Computed values

| Formula | Symmetry | System | Method | Remark | Result |
|---|---|---|---|---|---|
| (O2)_i in low-density a-InGaZnO4 (ρ = 5.53 g cm⁻³) | - | charge -2, as a peroxide ion, with O bonded to Zn at 2.01 Å, In at 2.25 Å, and O bonded to Zn at 1.99 Å, In at 2.27 Å | r2SCAN meta-GGA | a learned potential made the glass; in a larger cell the conduction band may take its electrons | interatomic distance in the O–O bond 1.491 Å; highest harmonic frequency from a partial Hessian of the defect atoms only 858 cm^-1; mean QTAIM charge of those O atoms -0.69 e |
| slab model of the monoclinic Hf0.5Zr0.5O2 (100) surface (P21/c, free-standing, 6 cation layers) | - | Hf and Zr in alternate planes, with 3 H2O taken up on each face per 27 Å² cell | r2SCAN+rVV10 | not checked against measurements | average surface M–O_4c bond length 2.18 Å; average Bader charge on surface O atoms bonded to 4 cations -1.35 e; mean surface M–(μ_1-OH) distance 2.03 Å; average q_Bader of surface OH bound to 1 cation -0.66 e; mean metal–ligand bond length of surface OH species attached to 2 metal centres 2.14 Å; average q_Bader of surface OH bound to 2 cations -0.68 e |
| CH2OH on Mo(110) with 6.2 preadsorbed Br atoms per nm² | - | 1.12 nm² cell | rev-vdW-DF2 | this method missed its lab check on clean surfaces | formation energy E_f with respect to gaseous CH4, H2O and H2 0.99 eV; E_ads − E_ads(clean surface), positive if weaker 0.51 eV |
| aqueous [Ca(HPO4)(H2O)7] | - | dodecahedral, singlet, ligand bound by 1 phosphoryl O, protonated at phosphoryl O; ligand, in any protonation state: phosphate | ωB97M-V/SMD//B3LYP-D4 with 12 explicit outer waters | - | total IAO charge on the outer water molecules -0.08 e |
| zinc-blende CdS | F-43m | W on Cd's site, with the pure elements as reservoirs | HSE06 hybrid DFT | a hybrid suits this metal reservoir poorly; not checked against measurements | ΔH_f (E_F = E_VBM + E_g/2) 2.20 eV; most stable charge state with the Fermi level at midgap 2 e; formation energy at the VBM for charge state +4 -0.31 eV; formation energy at the VBM for charge state +3 -0.22 eV; formation energy at the VBM for charge state +2 0.09 eV; formation energy at the VBM for charge state +1 1.88 eV |
| amorphous InGaZnO_x (In/Ga/Zn molar ratio 1/3/2) | - | Ga atom (bonded to 4 O; 3.39 Å from the defect) at an O vacancy holding one H (charge -1; as H on metal; the missing O was bonded to 3 Ga; nearest metals Ga at 1.4 Å, In at 2.1 Å, Zn at 2.4 Å, Ga at 3.3 Å and Ga at 3.4 Å) | HSE06 on r2SCAN geometries | such values missed their lab check; a learned potential made the glass; metals trap two of the electrons, and in HSE06 such forms are almost never as stable as charge +1 | C_Q (e²qQ/h) of ⁷¹Ga 18.5 MHz |
| wurtzite-structure GaN containing 16.7 at.% magnesium and 16.7 at.% zirconium relative to total cations | - | stress-free, one quasi-random Ga32Mg8Zr8N48 cell | r2SCAN meta-GGA | not checked against measurements | square of the thickness-mode electromechanical coupling factor k_t 9.0 % |
| gaseous Ir(NH2)⁺ | - | quartet, cation of: amidoiridium | ωB97X-D3(BJ) | - | E_ZPE 0.671 eV |
| cubic GaAs | F-43m | aluminum replacing gallium at the intrinsic stacking fault on the (111) plane, charge 0 | r2SCAN (VASP) | not checked against measurements | segregation energy at the site closest to the fault plane (negative = bound) -0.011 eV; change in the fault energy per 1% of sites (of the Ga sites, estimated for a dilute random solution) -0.3 mJ/m² |
| twofold-coordinated N with a dangling bond (bonded to two Si) near Si3N4/Al0.25Ga0.75N interfaces on polar Al0.25Ga0.75N faces | - | 1.8 Å into the amorphous Si3N4 from interface 2, the N face, (000-1), of Al0.25Ga0.75N against Si3N4, total charge 0, reaction: among the atoms of N• + H2, a step that breaks N-H and N-H and forms N-Si, N-H and Si-H | r2SCAN meta-GGA | one path at one site in one model; the products have a lower arrangement; not checked against measurements | reaction energy 1.81 eV |
| 1,2,4-triazole adsorbed on amorphous SiO2 with 4.1 Si-CH3 per nm² | - | coverage 0.69 per nm², intact | ωB97M-V//r2SCAN+rVV10 | not checked against measurements; one small patch, and a learned potential made the glass | adsorption energy E_ads (negative = exothermic) -0.84 eV |
| [In(C4H3O4)(OH)(H2O)4]⁺(aq) | - | octahedral, singlet, ligand bound by 1 carboxyl O, protonated at carboxyl O; ligand, in any protonation state: maleate | B3LYP-D4/C-PCM with no outer waters | - | bond length r(O-H) at the H bearing the most positive charge 0.973 Å; ZPVE 482.7 kJ/mol; indium coordination number (CN) 6 |